compound, symmetry, case, functional, remark, result
interstitial O at the Σ5 (310)[001] symmetric tilt grain boundary in bcc Mo, -, "one O per 0.31 nm² of grain boundary, 0 K tensile test along the boundary normal without Poisson contraction, 52-site bicrystal, smallest width 5.2 Å, boundary separation 13 Å, strain referenced to the pristine bicrystal length, tensile positive", PBEsol, "not fully relaxed; a rearranged structure's, as it has already given way in part", normal stress (at 15.75% strain) 18.3 GPa; normal stress (at 16.5% strain) 18.1 GPa; normal stress (at 18% strain) 20.0 GPa
2H-MoTe2 (P63/mmc) with Ta on 4.17% of the Mo sites (5.4×10²⁰ cm⁻³), -, "bulk layered crystal, periodic array of neutral dopants, at the undoped r2SCAN+rVV10 lattice, no spin-orbit coupling", LAK on r2SCAN+rVV10 geometries, the same calculation in HSE06 missed its lab check; the sampled k-points may miss some valleys, optical effective mass of the holes 1.33 m_e; unscreened plasma energy 0.750 eV
"SiH2I2 adsorbed on fluorinated anatase TiO2(101), with 5.2 terminal F and 5.2 bridging F per nm²", -, "coverage 0.86 per nm², intact", RPBE-D3//r2SCAN+rVV10, "not checked against measurements; at best metastable, as a reacted form is lower in r2SCAN+rVV10", adsorption energy (negative if bound) -0.43 eV
"missing O atom with H added, near the boundary of amorphous ZrO2 on amorphous Al2O3", -, 0.9 angstroms inside the Al2O3 (amorphous) from interface 1, HSE06, one site in one model; includes a wider rearrangement of the stack; a lower structure may be missing; the passivant doesn't stay bonded at the defect; a nearby site is lower; a lower state of another sort isn't counted; its depth differs with its charge; not checked against measurements, binding energy (positive if bound) relative to interstitial H 4.7 Å into the amorphous Al2O3 (Fermi level at the VBM of amorphous ZrO2) -0.30 eV; binding energy (positive if bound) relative to interstitial H 4.7 Å into the amorphous Al2O3 (Fermi level at mid-gap of amorphous ZrO2) -0.30 eV
zincblende AlN with 2.08% of the cations replaced by Ti and 2.08% of the anions by C, -, "0 GPa, Al47TiCN47 quasirandom supercell, single configuration", LDA, not checked against measurements, energy relative to the wurtzite phase 46.7 meV per formula unit
reaction Sc(Me-amd)Cp2* → Sc(Me-amd)(Cp)* + (Cp)* on Al/Sc-terminated Al3Sc(111) precovered with 6.9 H per nm², -, "2.03 nm² cell, Me-amd: N,N'-dimethylacetamidinate", harmonic transition-state theory on optB88-vdW//rev-vdW-DF2, "the same calculation in rev-vdW-DF2 missed its lab check on clean surfaces' barriers; the search may have missed a lower arrangement of the layer; the barrier may be far too high, as the top wasn't joined to the reactant; no saddle, as the path falls straight to the products; may be too fast, as any rise to the separated fragments isn't counted", log10 of the forward rate constant in s⁻¹ (200 °C) 3.8; log10 of the forward rate constant in s⁻¹ (300 °C) 5.1; log10 of the forward rate constant in s⁻¹ (400 °C) 5.9
step in which adsorbed CH3N(C)CH2CH(CH3)O and adsorbed O react to give adsorbed CH3N(C)CH2C(CH3)O and adsorbed OH on Ni(111), -, -, harmonic transition-state theory on r2SCAN+rVV10//rev-vdW-DF2, the same calculation in rev-vdW-DF2 missed its lab check on barriers, "log10 of the forward rate constant in s⁻¹ (200 °C, per site at unit coverages) -2.1; log10 of the forward rate constant in s⁻¹ (300 °C, per site at unit coverages) 0.6; log10 of the forward rate constant in s⁻¹ (400 °C, per site at unit coverages) 2.5; log10 of the backward rate constant in s⁻¹ (300 °C, per site at unit coverages) 3.8"
aluminum nitride, -, "scandium–germanium defect pair (Sc_Al–Ge_Al), charge 0, spin 1/2, about C1 symmetry, nucleus: N with 2 Al at 1.84 to 1.86 Å, 1 Ge at 1.89 Å and 1 Sc at 2.08 Å, 1.89 Å from the atom with the most spin", r2SCAN on HSE06 geometries, this charge is never the stable one; in a test radical the isotropic part was over 25% off the all-electron value, isotropic ¹⁴N hyperfine coupling a 39.4 MHz; axial ¹⁴N hyperfine coupling b (A∥ = a + 2b) 5.33 MHz
amorphous In-Ga-Zn oxide (In:Ga:Zn = 5:1:6), -, "Zn atom (neighbours O at 1.92, 1.95, 2.05 and 2.12 Å; nearest metal Zn at 2.80 Å; 2.23 Å from the defect) at interstitial H (charge +1; as a hydroxyl; nearest metals Zn at 2.2 Å, In at 2.5 Å, Zn at 2.5 Å, In at 2.5 Å and In at 2.6 Å)", r²SCAN, "not checked against measurements; a learned potential made the glass; without the cell's charged background, about 0.2 eV higher per unit of positive charge; with the core hole its sign may differ", initial-state Zn 1s binding-energy shift (relative to its element's mean in the defect-free film) 0.32 eV; initial-state Zn 1s binding-energy shift (relative to the same atom without the defect) 0.43 eV
the first intermediate in the aqueous cleavage of the Si-N bond of Si(NH2)(OH)2-NH2 (a cluster model of silicon nitride) by H2PO4⁻, -, "3 further explicit waters, etchant at 1 mol/L, associative path; at this point: adduct", B3LYP-D4/C-PCM, -, Si-N distance (bond to the leaving group) 1.944 Å
SiO2 on Si(001) (model 3), -, "Si atom (bonded to 1 S at 2.15 Å and 3 Si at 2.30 to 2.36 Å; bonded to the added S; 0.9 Å into the Si from the interface) at a Si dangling bond (backed by three Si, a centre of the Pb family) with added SH (charge 0; 0.3 Å into the amorphous SiO2 from the interface) in a stack", PBEsol ΔSCF on HSE06 geometries, atoms' shifts narrowly missed their lab check; one small model of the interface; the frozen core made Si's shifts 12% too large in test molecules, core-level Si 2p binding-energy shift (relative to the mean line inside the Si without the defect) 0.28 eV; initial-state part of the Si 2p shift (relative to the mean line inside the Si without the defect) 0.04 eV; final-state (screening) part of the Si 2p shift (relative to the mean line inside the Si without the defect) 0.24 eV
SiCl4* scission to SiCl3* + Cl* on Si-terminated PtSi (011) (axis convention b < a < c) precovered by 10.1 Pt nm⁻², -, supercell area of 1.58 nm², harmonic transition-state theory on rev-vdW-DF2, this method missed its lab check on clean surfaces' barriers; the surface itself rearranges; an adsorbed state may be short-lived, "log10 of the backward rate constant in s⁻¹ (300 °C, per site at unit coverages) -5.3"
LaF3(0001), -, "reaction La(OH)2* + F* + H2O(g) → La(OH)3* + HF(g) at a top La atom (originally bonded to 9 F), 1.33 nm² cell", RPBE//r2SCAN+rVV10, not checked against measurements, reaction energy of the ligand's uptake 0.79 eV
beta-gallium(III) oxide, "C2/m, no. 12", "gold-for-gallium substitution (Au_Ga), charge -1, spin 1/2, on the Ga site with 6 O at a mean 2.00 Å, about C1 symmetry, nucleus: Ga with 6 O at 1.94 to 2.10 Å, 3.16 Å from the atom with the most spin", HSE06, -, quadrupole coupling eQVzz/h of ⁶⁹Ga 14.0 MHz; field-gradient asymmetry η 0.31; net spin on the atom (in its Voronoi cell) -0.001 electrons; net s spin on the atom (in its PAW sphere) -0.001 electrons; net p spin on the atom (in its PAW sphere) -0.001 electrons
low quartz (silica), -, "potassium–carbon defect pair (K_i–C_O), spin-polarized, total moment 2 μB at charge state +1 and 1 μB at charge state 0, not the lowest-energy structure but a metastable one at charge state +1", HSE06, "a lower electronic state was found; one vibration describes it poorly; such barriers missed their lab check, and real ones can be far lower", Marcus capture barrier (electron capture at charge +1) 2.40 eV; classical capture barrier from the configuration-coordinate curves (hole capture at charge 0) 0.04 eV; Marcus capture barrier (hole capture at charge 0) 0.03 eV
amorphous indium silicon oxide (In:Si = 14:1 in atomic ratio) with interstitial hydrogen, -, "152-atom cell, configuration 2, Fermi energy at the conduction band edge, ½H2 reference", HSE06 (relaxed in HSE06), a learned potential made the glass; not checked against measurements; includes a lasting rearrangement of the glass, "formation energy at the most stable site (charge -1, as a hydroxyl beside two trapped electrons) 0.15 eV"
"Ir(111), with a quarter layer of O in fcc hollows (2×2)", -, "surface Ir atom (bonded to 9 Ir, and to Cl of the adsorbate; 1.2 Å below the adsorbate-free surface's top heavy atom) beside intact adsorbed AlMeCl2, coverage 0.98 per nm²", RPBE ΔSCF on r2SCAN+rVV10 geometries, "its lab check passed, but had no case like this; at best metastable, as a reacted form is lower", "core-level Ir 4f7/2 binding energy (from the Fermi level, calibrated to one measured line) 60.45 eV; core-level Ir 4f7/2 binding-energy shift (relative to the substrate's own line) -0.36 eV"
NbOI2-type HfOCl2 monolayer, -, structural relaxation initialized in a polar state, LDA, not checked against measurements; it has no polar well, valence band maximum relative to the vacuum above -7.042 eV; conduction band minimum relative to the vacuum above -4.807 eV
"(OH + H)/Si(100)-(2×1) (one pair per dimer, all OH on one side of the row)", -, "Sn atom (in C6H18N3Sn; bonded to 3 N, and to O of the surface) of the adsorbed product of the step O-H* + Sn(NMe2)4 → O-Sn(NMe2)3* + HNMe2, adsorption density 0.85 nm⁻²", r2SCAN on r2SCAN+rVV10 geometries, "the surface is metastable, as it has a lower form; the product may have lower forms", Bader charge of Sn (ground state) 2.18 e
"C54-TiSi2(111) surface step Si3H8(a) → SiH3SiH2SiH2(a) + H(a) (Si-terminated, 3.7 N(CH3)2/nm² preadsorbed)", -, supercell area of 1.36 nm², rev-vdW-DF2, "not checked against measurements; an adsorbed state may be short-lived; it may split as it lands; the layer rearranges into a higher form than its reference, and a lower one may exist", reaction energy (each species adsorbed separately) -0.12 eV
pristine (110) face of RuO2, -, "ordered monolayer of the carboxylic acid C9H18O2 (R-COOH → RCOO* + H*, R = octyl, H* on a surface anion), coverage 2.55 molecules nm⁻², 1 per surface cell", rev-vdW-DF2, "not checked against measurements; r2SCAN+rVV10's magnetism here may be an artefact; without spin, though the layer may be magnetic", "reaction energy per molecule (from the uncoated surface and the gas, negative if favourable) -3.22 eV; reaction energy per area (from the uncoated surface and the gas, negative if favourable) -8.2 eV/nm²"
equiatomic iron-cobalt, "Pm-3m, no. 221", "sheared along [-1-11] on (112), cell otherwise free to relax", PBEsol, -, "magnetic moment (per 2-atom cell, at 17.5% shear strain) 4.31 μB; magnetic moment (per 2-atom cell, at 19.2% shear strain) 4.28 μB; magnetic moment (per 2-atom cell, at 21% shear strain) 4.24 μB"
aqueous cleavage of the Si-F bond of Si(OSiH3)3-F (a cluster model of fluorinated SiO2) by OH⁻, -, "1 M etchant, 3 more waters treated explicitly, associative channel", ωB97M-V/SMD//B3LYP-D4, "this method missed its lab check; rough, as its top isn't a saddle", gas-phase electronic part of the Gibbs energy barrier at 25 °C -108.3 kJ/mol; continuum solvation part of the Gibbs energy barrier at 25 °C 66.2 kJ/mol; zero-point part of the Gibbs energy barrier at 25 °C 15.6 kJ/mol; thermal enthalpy part of the Gibbs energy barrier at 25 °C -5.8 kJ/mol; entropic (-TΔS) part of the Gibbs energy barrier at 25 °C 71.7 kJ/mol
Fe6/Ti(0001), -, no chemical reaction with the support, PBEsol, "the same calculation in r2SCAN+rVV10 missed its lab check; includes a change of the slab's own moment; a larger cell may hold a lower, longer shape; the program warned about an electronic state; the slab's magnetism may be an artefact; its magnetic state differs between methods", energy of the heaped or upright form less the flat-lying form 0.83 eV